DFT results

[r²SCAN+rVV10] orthorhombic SnInAg₂S₄ (Pmn2₁), (100) slab, terminated by S over 2 Ag: vacuum work function = 5.6 eV
[DFT-r2SCAN] orthorhombic Ir₄NiMn₃ (Pmmm), (112) slab, terminated by Ir4NiMn3 over Ir4NiMn3: vacuum work function = 4.9 eV
[DFT-r2SCAN] orthorhombic AlZnPt₂Ca₂ (Ibam), (110) slab, terminated by Pt over Ca: vacuum work function = 3.5 eV
[DFT-r2SCAN] cubic PtMnSb (F-43m), (111) slab, terminated by Sb over Pt: vacuum work function = 4.8 eV
[DFT-r2SCAN] hexagonal GaCuZr (P6₃/mmc), (10-10) slab, terminated by CuGa over 2 Zr: vacuum work function = 4.9 eV
[DFT-r2SCAN] Ti5CuSb2 (I4/mcm), (110) surface, ending in Ti2Sb2 over 2 Ti: vacuum work function = 4.0 eV
[DFT-r2SCAN] hexagonal NbC (P6₃/mmc), (0001) slab, terminated by half a plane of Nb over C, Nb, C, Nb and C: vacuum work function = 3.2 eV; vs experiment: NbC (Fm-3m): work function 3.8 eV
[DFT-r2SCAN] ThAu2In (Fm-3m), (100) surface, ending in 2 Au over ThIn: vacuum work function = 4.5 eV